DFT results

Within r2SCAN+rVV10, the (100) face of Sr2ThC6 [C2/c] (another cut) is found to have a specific surface energy of 0.9 J/m².
Within DD-r2SCANH with spin-orbit coupling, rhombohedral LaOF [R-3m] is found to have a computed band gap Eg of 7.2 eV.
Within DFT-PBE, RuAl (B2) for Al richness = 0.95 is found to have a mean surface energy ⟨γ⟩ of 1.36 J/m², a work-function spread across facets of 102 meV and an average surface stress τ_avg of -1.84 N/m.
Within r2SCAN+rVV10, YBiO4 [C2/c] is found to have an enthalpy of formation of -2.3 eV atom⁻¹.